First-principles data

Within HISS, the (100) surface of PdF4 in Fdd2 (13.8 Å film) is found to have an electron affinity of 8.58 eV.

The (100) surface of KAgSe in P4/nmm (4.4 Å film) was studied in PBEsol+D3(BJ), where its electron affinity equals 1.58 eV.

Within HSE, a (0 0 1) slab of Rb$_2$TlBr$_3$ in Immm (7.2 Å thick) is found to have an electron affinity of 1.12 eV.

A sheet of CaZnAsCl was studied in LDA, where its electron affinity equals 4.32 eV.

A (1 1 0) slab of KAuC$_2$ in P4/mmm (12.0 Å thick) was studied in optB88-vdW, where its electron affinity equals 3.26 eV.

Within r2SCAN+D3(BJ), a sheet of Sn$_3$GeS$_4$Se$_4$ is found to have an electron affinity of 5.45 eV.

A (0 0 1) slab of K$_2$UO$_4$ in I4/mmm (6.6 Å thick) was studied in r²SCAN, where its electron affinity equals 1.87 eV.

A sheet of m-GaTe (1 ML) was studied in r2SCAN+D3(BJ), where its electron affinity equals 3.42 eV.

Sulfur at the selenium position (3-fold site) in a sheet of As$_2$Se$_3$ (1/27 substitution) was studied in PBEsol+D3, where its electron affinity equals 4.74 eV.

A (1 0 0) slab of Ba$_2$ZnBi$_2$ in Cmc2$_1$ (9.7 Å thick) was studied in EV93, where its electron affinity equals 2.58 eV.

Within HSE, a (0 0 1) slab of SiSn in Pnnm (H-passivated thin film, t = 10.6 Å) is found to have an electron affinity of 3.25 eV.

A (0 0 1) slab of NaIn$_2$I$_3$ in Immm (21.5 Å thick) was studied in r²SCAN, where its electron affinity equals 3.25 eV.

Within r²SCAN, a (1 0 0) slab of LiAuS$_2$ in C2/m (6.7 Å thick) is found to have an electron affinity of 5.27 eV.

A (1 1 0) slab of Cs$_4$TlCl$_5$ in I4 (7.6 Å thick) was studied in LDA, where its electron affinity equals 1.46 eV.

The (100) surface of Tl2ZnF4 in I4/mmm (10.3 Å film) was studied in GGA-PBEsol, where its electron affinity equals 2.97 eV.

The (100) surface of LaS2 in Pnma (4.0 Å film) was studied in r2SCAN+D3(BJ)-ATM, where its electron affinity equals 3.34 eV.

A (100) film of AgZnVO$_4$ (around 8 angstroms thick, outermost oxygen swapped out for sulfur) was studied in HSE, where its electron affinity equals 4.47 eV.

A (0 0 1) slab of Bi$_2$SSe$_2$ in Pnma (17.3 Å thick) was studied in MS0, where its electron affinity equals 4.17 eV.

Within WC, a (1 0 1) slab of AuGaSe$_2$ in I-42m (10.3 Å thick) is found to have an electron affinity of 4.21 eV.

Within GGA-PBEsol, a (1 0 1) slab of HfGeO$_4$ in I4$_1$/a (4.4 Å thick) is found to have an electron affinity of 3.53 eV.

Within r2SCAN+rVV10, a sheet of HgSe in Pnma (1 ML) is found to have an electron affinity of 4.02 eV.

Within r²SCAN, a (11-20) slab of FrZnAs in P-6m2 (4.2 Å thick) is found to have an electron affinity of 1.54 eV.

Within GGA-PBEsol, a neutral vacancy on the lead sublattice in a sheet of CaPb$_2$Br$_6$ (simulation box of 27 atoms) is found to have an electron affinity of 6.49 eV.

A (1 0 0) slab of Ba$_2$MgF$_6$ in I4/mmm (8.0 Å thick) was studied in HSE12s+SOC, where its electron affinity equals 1.17 eV.